First-principles data

With r2SCAN+rVV10, we obtain for neutral Cu on the Ti site (CuTi) (site 2 of 3) in Ti5CuAl4 (space group P4/mmm) (40-atom supercell, referenced to the pure elements) an E_form of 0.84 eV.

With DFT-LDA, we obtain for a neutral vacancy on the Mg sublattice (VMg) in BaMg2S3 (space group Immm) (30-atom supercell, referenced to the pure elements) (remark: doubtful: it includes the strain energy of another functional's geometry) an E_form of 5.53 eV.

Calculations on a neutral vacancy on the Pd sublattice (VPd) (site 1 of 5) in NbPd14Au (space group P4/mmm) (32-atom supercell, referenced to the pure elements) with HSE06 hybrid DFT (remark: doubtful: it includes the strain energy of another functional's geometry) yield an E_form of 1.78 eV.

With DFT (PBEsol), we obtain for a neutral H interstitial in CoPd2Ni2 (space group I4/mmm) (25-atom cell, from the pure elements) an E_form of -0.15 eV.

Calculations on a neutral vacancy on the Te sublattice (VTe) in TeO3 (space group P6322) (48-atom cell, O-rich growth conditions) with DFT (PBEsol) yield an E_form of 8.70 eV.

Calculations on a neutral vacancy on the O sublattice (VO) (site 2 of 2) in ScInO3 (space group R3) (40-atom supercell, referenced to the pure elements) with HSE06 hybrid DFT yield an E_form of 4.05 eV.

Calculations on neutral Ru on the Al site (RuAl) (next to 4 Rh and 4 Ru) in Ru2Rh3CoAl6 (space group I4/mmm) (24-atom supercell, referenced to the pure elements) with DFT (PBEsol) (remark: doubtful) yield an E_form of 3.06 eV.

With MACE-MPA-0 (machine-learned potential), we obtain for a neutral vacancy on the Zn sublattice (VZn) (site 1 of 2) in Cu2Zn3 (space group Fdd2) (30-atom cell, Zn-rich growth conditions) an E_form of 0.68 eV.

With r2SCAN meta-GGA, we obtain for a neutral O self-interstitial (O_i) in NbWIrO9 (space group P3) (36-atom supercell, referenced to the pure elements) an E_form of 1.20 eV.

With r2SCAN+SOC, we obtain for a neutral vacancy on the Ni sublattice (VNi) in RhNi (space group I41/amd) (36-atom cell, Rh-rich growth conditions) (remark: doubtful: it includes the strain energy of another functional's geometry) an E_form of 1.42 eV.

Calculations on a neutral vacancy on the Pt sublattice (VPt) (site 2 of 3) in ordered CaPt2Ga1.5Al0.5 (space group P-4m2) (30-atom supercell, referenced to the pure elements) with r2SCAN meta-GGA yield an E_form of 2.07 eV.

With DFT (PBEsol), we obtain for a neutral vacancy on the Hf sublattice (VHf) in HfSb2 (space group P4/nmm) (24-atom cell, Sb-rich growth conditions) an E_form of 1.23 eV.

With SOGGA, we obtain for neutral Pd on the Te site (PdTe) (5-fold site) in LaPd6Te2 (space group Cm) (36-atom supercell, referenced to the pure elements) (remark: doubtful: it includes the strain energy of another functional's geometry) an E_form of 2.93 eV.

Calculations on a neutral vacancy on the Te sublattice (VTe) (next to 4 Cd and 2 Mg) in ordered Mg0.5Cd0.5Te (space group C2/m) (48-atom supercell, referenced to the pure elements) with GAM (remark: doubtful: it includes the strain energy of another functional's geometry) yield an E_form of 0.19 eV.

Calculations on a neutral K interstitial in KHBrI (space group Pm) (48-atom cell, from the pure elements) with r2SCAN meta-GGA (remark: doubtful: it includes the strain energy of another functional's geometry) yield an E_form of 0.44 eV.

Calculations on a neutral vacancy on the vanadium sublattice (v_V) (next to 2 Rh and 6 V) in V7Rh (space group Im-3m) (32-atom cell, Rh-rich growth conditions) with DFT-LDA (remark: doubtful: it includes the strain energy of another functional's geometry) yield an E_form of 3.06 eV.